Ta2WVC2 (Pm) by r²SCAN => average nearest-neighbor distance at the 3-coordinate V site 2.052 Å
VCrC (P3m1), on the lattice of HfCrC by r²SCAN => average nearest-neighbor distance at the 3-coordinate V site 2.077 Å